DFT results

DFT (r2SCAN) predicts that PdFeHf2P2 (P-4m2) has a theoretical band gap of 0.85 eV.
HISS+SOC predicts that ordered Mg0.375Zn0.625S0.75Te0.25 (P3m1) has a theoretical band gap of 1.45 eV.
HSE06+D3(BJ) gives ordered SnS0.2Se1.8 (P3m1) a theoretical band gap of 1.29 eV.
hybrid DFT (HSE06) predicts that MoK2OCl5 (I4mm) (uniaxial [100] strain of -2%) has a theoretical band gap of 2.53 eV.
HSE06+D3(BJ) predicts that monoclinic ferrocene (C10H10Fe) (at a pressure of 1 GPa) has a theoretical band gap of 4.91 eV.
HISS predicts that Hf3PN (Cmcm) has a theoretical band gap of 0.00 eV.
TASK predicts that Sn2CdSe3 (I4/mmm) has a theoretical band gap of 0.00 eV.
HSE06+D3(BJ) predicts that C15H10O2 (P-1) has a theoretical band gap of 2.53 eV.
DFT (r2SCAN) predicts that MgSrSi (Pnma) has a theoretical band gap of 0.23 eV.
HISS gives In5PdY3 (P-62m) a theoretical band gap of 0.00 eV.
DFT (PBEsol) predicts that Ga3Li (Cmmm) (with the lattice vectors of ZnGa3) has a theoretical band gap of 0.00 eV.
TASK predicts that ZnAg2SiS4 (I-4) (-4.5% (001) biaxial strain) has a theoretical band gap of 3.08 eV. In the lab, unstrained ZnAg2SiS4 (monoclinic, Pc) shows a band gap of 3.28 eV (direct).